Calculated properties

Q: What does RPBE give for WMoRu6 in P-6m2?
A: The electronic density of states near the Fermi level (within about 0.2 eV) is 1.046 states/eV per atom.

Task: estimate the GGA-PBE result for ordered Sn0.25Si0.75 in #156 (using the GeSi3 cell parameters).
Answer: electronic density of states near the Fermi level (within about 0.2 eV) 0.100 states/eV per atom